Simulation summary

r2SCAN predicts that ZrMnNiAl5 in I4mm has a mean atoms-in-molecules (AIM) basin volume for Zr of 16.5 Å3, a mean atoms-in-molecules (AIM) basin volume for Mn of 17.7 Å3, a mean atoms-in-molecules (AIM) basin volume for Ni of 19.7 Å3 and a mean atoms-in-molecules (AIM) basin volume for Al of 13.2 Å3.
r2SCAN gives kyawthuite (bismuth antimonate) an average Bader charge of Bi of 2.01 e, an average Bader charge of Sb of 3.11 e and an average Bader charge of O of -1.28 e.
r2SCAN gives Cd2MnS3 in Cm a hole mass along the a-axis of 1.7 mₑ, a hole effective mass perpendicular to the ab plane of 1.8 mₑ and a hole eff. mass (b direction) of 9.7 mₑ.
HSE06 predicts that KTh2(PO4)3 (potassium thorium phosphate) in C2/c has a calculated E_gap of 7.01 eV.
r2SCAN gives Ca4IrZn in C2/c a single-crystal elastic constant C46 of 1.7 GPa.
r2SCAN+U gives Ti4VO8 in P1 a formation energy of -2.95 eV atom⁻¹.
r2SCAN+rVV10 gives Sr2ZnSbAs in Cmc21 a me*[001] of 0.39 mₑ, an electron effective mass along [100] of 0.50 mₑ and an electron effective mass along b of 4.1 mₑ.
r2SCAN predicts that TiRhAs in F-43m has a linear pressure coefficient of Eg of 2.1 meV/GPa, a calculated ∂Eg/∂(ln V) of -0.36 eV, a calculated slope of the minimum direct gap vs. ln(V/V0) of -5.93 eV and a bulk modulus B of 171 GPa.
r2SCAN gives KHC4O4Cl2 in P1 a linear pressure coefficient of Eg of -31.3 meV/GPa, a calculated ∂Eg/∂(ln V) of 0.58 eV, a calculated slope of the minimum direct gap vs. ln(V/V0) of 0.58 eV and a bulk modulus B of 18.7 GPa.
r2SCAN+rVV10 predicts that Ag3NbSe4 in P-43m has an electron effective mass of 1.30 mₑ.
r2SCAN predicts that BiCrS2 in R-3m has a shortest Cr–S bond length of 2.40 Å and a shortest Bi–S bond length of 2.81 Å.
r2SCAN predicts that YPtSi in I41md has a ρλ along the worst axis of 18.6 ×10⁻¹⁶ Ω m².